Simulation summary

r2SCAN+D3(BJ) run on CdNaKSiS2Se2 in P1, #1 finished: calculated electronic band gap = 2.0 eV
r2SCAN run on GaMo6Si in Pm-3, #200 finished: electron-phonon coupling constant λ = 0.457, mean free path l_e of conduction electrons at room temperature = 6.151 nm
HSE06 run on Ba2CuAgCd2S5 in Cm, +0.75% biaxial strain in the (001) plane (remark: without LO-TO splitting) finished: highest phonon wavenumber at q = 0 (without LO–TO splitting) = 302 cm-1
rSCAN run on InPdIrHf in F-43m, #216 finished: formation energy per atom = -0.7 eV/atom